DFT results

We ran PBEsol on HSE06 geometries on B_{Al}–Si_{Al} in wurtzite aluminum nitride (charge 0, spin 1/2, about C1 symmetry, nucleus: Al with 4 N at 1.88 to 1.94 Å and 1 B at 2.46 Å, 2.46 Å from the atom with the most spin) (remark: the isotropic part lacks core polarization) and found that its isotropic hyperfine parameter a for ²⁷Al is -1.27 MHz and its b(²⁷Al) = (A∥ − A_iso)/2 is 6.15 MHz.
When Mg_{Al}–N_{O} in corundum (alumina) (charge 0, spin 1, about C1 symmetry, nucleus: Al with 5 O at 1.80 to 1.94 Å and 1 N at 2.25 Å, 2.25 Å from the atom with the most spin) is calculated with r2SCAN on HSE06 geometries (remark: the isotropic part lacks core polarization), the isotropic hyperfine parameter a for ²⁷Al is -9.67 MHz and the b(²⁷Al) = (A∥ − A_iso)/2 is 2.03 MHz.